Simulation summary

Ta2NbB2 (space group P4/mbm), (211) surface by r2SCAN => work function 3.99 eV
B2 Dy1 Fe2(103) surface (space group I4/mmm) by r2SCAN => work function 3.27 eV